amorphous In-Zn-O with In:Zn = 1:2, pristine structure by HSE06 ΔSCF on r2SCAN geometries (remark: such values missed their lab check; a learned potential made the glass) -> shift in mean EB(O 1s) − EB(Zn 2p) with respect to crystalline ZnO, largest of 7 quenched samples -0.40 eV, 1σ of Δ⟨EB(O 1s) − EB(Zn 2p)⟩ over 7 quenched samples 0.07 eV